First-principles data

Compound & Case & Functional & Remark & Result \\
\hline
V_N–H pair near the Si₃N₄/GaN heterointerface on the polar faces & Si₃N₄/GaN interface 1, gallium-polar (0001) orientation of the GaN, 3.9 Å into the GaN & HISS & one site in one model; shallow levels aren't counted; the passivant doesn't stay bonded at the defect & stable charge with the Fermi level at the VBM of GaN 2 e; stable charge with the Fermi level at the CBM of GaN 0.00 e \\
reaction MoI₄(g) + SiH₂Cl₂(g) → Mo(SiHCl₂)I₃(g) + HI(g) & - & r²SCAN-D4//ωB97X-D3(BJ) & not checked against measurements & reaction enthalpy at 298 K 99.8 kJ/mol \\
(100)-oriented MgO with a clean surface & ligand transfer O* + BF3 → O-BF2* + F*, which hands F to a top Mg atom (originally bonded to 5 O), 1.41 nm² surface cell & ωB97M-V//r²SCAN+rVV10 & not checked against measurements & adsorption energy before reaction (negative if bound) -2.25 eV; reaction energy (from the separated reactants to the product) 0.00 eV \\
reaction HF* + O* → OH* + F* on Al/Cu-terminated θ-CuAl2(101) & - & optB88-vdW//rev-vdW-DF2 & not checked against measurements & reaction energy (each species adsorbed separately) -0.78 eV \\